Relaxed structures from a DFT study of the reaction Co(Me-amd)2* → Co(CH3NC(CH2)NCH3)(Me-amd)* + H* on Si-terminated CoSi2(111) precovered with 2.7 N(CH3)2 per nm²

They can include metastable forms and reference structures, such as a clean host or a free molecule. Learned potentials proposed many of the starting structures, and made any amorphous part.

A slab (C8Co48H24N4Si96), relaxed in rev-vdW-DF2 with the first 72 atoms held:
180
Lattice="13.1029 0 0 -6.5515 11.3475 0 0 0 30" pbc="T T F"
Si 4.368 0 6
Si 10.919 0 6
Si 1.092 1.891 6
Si 7.643 1.891 6
Si -2.184 3.783 6
Si 4.368 3.783 6
Si 1.092 5.674 6
Si 7.643 5.674 6
Si -2.184 7.565 6
Si 4.368 7.565 6
Si -5.46 9.456 6
Si 1.092 9.456 6
Co 2.184 0 6.772
Co 8.735 0 6.772
Co -1.092 1.891 6.772
Co 5.46 1.891 6.772
Co 2.184 3.783 6.772
Co 8.735 3.783 6.772
Co -1.092 5.674 6.772
Co 5.459 5.674 6.772
Co -4.368 7.565 6.772
Co 2.184 7.565 6.772
Co -1.092 9.456 6.772
Co 5.459 9.456 6.772
Si 0 0 7.544
Si 6.551 0 7.544
Si 3.276 1.891 7.544
Si 9.827 1.891 7.544
Si 0 3.783 7.544
Si 6.551 3.783 7.544
Si -3.276 5.674 7.544
Si 3.276 5.674 7.544
Si 0 7.565 7.544
Si 6.551 7.565 7.544
Si -3.276 9.456 7.544
Si 3.276 9.456 7.544
Si 2.184 0 9.088
Si 8.735 0 9.088
Si -1.092 1.891 9.088
Si 5.46 1.891 9.088
Si 2.184 3.783 9.088
Si 8.735 3.783 9.088
Si -1.092 5.674 9.088
Si 5.459 5.674 9.088
Si -4.368 7.565 9.088
Si 2.184 7.565 9.088
Si -1.092 9.456 9.088
Si 5.459 9.456 9.088
Co 0 0 9.861
Co 6.551 0 9.861
Co 3.276 1.891 9.861
Co 9.827 1.891 9.861
Co 0 3.783 9.861
Co 6.551 3.783 9.861
Co -3.276 5.674 9.861
Co 3.276 5.674 9.861
Co 0 7.565 9.861
Co 6.551 7.565 9.861
Co -3.276 9.456 9.861
Co 3.276 9.456 9.861
Si 4.368 0 10.633
Si 10.919 0 10.633
Si 1.092 1.891 10.633
Si 7.643 1.891 10.633
Si -2.184 3.783 10.633
Si 4.368 3.783 10.633
Si 1.092 5.674 10.633
Si 7.643 5.674 10.633
Si -2.184 7.565 10.633
Si 4.368 7.565 10.633
Si -5.46 9.456 10.633
Si 1.092 9.456 10.633
Si 13.074 0.008 12.176
Si 3.284 1.868 12.179
Si 9.826 1.903 12.174
Si -0.009 3.8 12.181
Si 6.575 3.765 12.183
Si -3.27 5.7 12.177
Si 3.281 5.668 12.176
Si 6.538 7.548 12.184
Si 0.02 7.59 12.182
Si -3.28 9.466 12.17
Si 3.252 9.453 12.187
Si 0.03 11.343 12.196
Co 10.882 0.007 12.946
Co 1.084 1.894 12.908
Co 4.379 3.769 12.906
Co 10.895 3.801 12.948
Co 1.107 5.695 12.937
Co -2.163 7.606 12.941
Co 7.629 9.464 12.897
Co 7.679 1.89 12.993
Co 7.654 5.657 12.95
Co 4.343 7.559 12.952
Co 1.097 9.456 13.036
Co -2.161 11.321 12.955
Si 2.178 0.001 13.675
Si -1.101 1.906 13.678
Si 5.47 1.882 13.677
Si 2.186 3.775 13.668
Si -1.087 5.698 13.664
Si 5.462 5.662 13.691
Si -4.371 7.579 13.656
Si 5.439 9.457 13.667
Si 8.737 3.793 13.795
Si 2.187 7.554 13.797
Si -1.074 9.468 13.808
Si 2.183 11.345 13.813
Si 10.924 0.036 15.237
Si 1.069 1.874 15.206
Si -2.197 3.821 15.239
Si 4.358 3.753 15.189
Si 1.114 5.66 15.235
Si -2.183 7.628 15.229
Si 7.59 9.477 15.178
Si 7.704 1.92 15.305
Si 7.658 5.677 15.256
Si 4.359 7.551 15.253
Si 1.123 9.423 15.347
Si -2.217 11.298 15.258
Co -1.11 5.684 15.94
Co -4.369 7.603 15.938
Co 5.46 1.866 15.962
Co 11.989 1.915 15.971
Co 2.173 3.747 15.967
Co 5.46 5.665 15.989
Co 5.429 9.47 15.957
Co -4.382 11.338 15.98
Co 8.732 3.793 16.222
Co 2.206 7.492 16.223
Co 2.199 11.305 16.222
Co -1.074 9.432 16.255
Si 0.008 0.007 16.636
Si 6.524 0.036 16.56
Si 3.269 1.891 16.624
Si 0.01 3.779 16.626
Si 6.453 3.761 16.63
Si -3.253 5.781 16.646
Si -0.012 7.451 16.623
Si 6.565 7.599 16.585
Si 9.876 1.916 16.717
Si 3.305 5.534 16.654
Si 3.338 9.434 16.722
Si -3.418 9.464 16.739
N 9.332 0.902 18.128
N 9.319 4.812 18.089
N 2.771 8.413 18.118
N -2.21 9.443 18.108
H 4.367 0.206 18.381
H 7.491 1.93 18.406
H -1.935 3.787 18.353
H 7.472 5.831 18.358
H -2.232 7.334 18.376
H 4.63 7.417 18.384
H 0.935 9.443 18.397
H 4.641 11.246 18.392
C 10.361 4.23 18.949
C 8.242 5.323 18.949
C 10.37 0.312 18.988
C 8.214 1.335 18.978
C 3.76 7.737 18.969
C -2.172 8.254 18.972
C 1.644 8.825 18.964
C -2.117 10.632 18.97
H 1.121 7.928 19.34
H 7.698 0.454 19.397
H 3.304 6.849 19.438
H 7.773 4.486 19.494
H -1.23 8.238 19.545
H -1.154 10.624 19.511
H 9.921 3.454 19.595
H -2.304 5.008 19.601
H 3.384 10.859 19.605
H 10.786 1.081 19.664
H 8.652 6.039 19.686
H -3.016 8.276 19.686
H -2.937 10.63 19.711
H 8.584 1.942 19.824
H 4.103 8.423 19.765
H 2.006 9.399 19.837
